trigonal Zn₆SeS₂Te₃ in P31m; vdW-DF-cx (remark: doubtful: it includes the strain energy of another functional's geometry); energy of mixing from Zn2SeTe and Zn2STe in the P3m1 structure: -1.504 meV/atom